Calculated properties

transition state for H penetration into the Rh(100) surface, the most weakly bound atom of an adsorbed layer of 10.4 H atoms/nm² (6 per cell), with the others left on the surface, between its most stable site up to 2.15 Å deep and that 2.15 to 4.3 Å deep; rev-vdW-DF2 (remark: the saddle leads to a state with another adatom moved); height of H relative to the top atomic plane of the clean surface -2.45 Å; minimum H–Rh interatomic distance 1.68 Å; nearest-neighbor H–H distance between this atom and the rest of the layer 3.94 Å; atoms-in-molecules (AIM) charge of hydrogen -0.10 e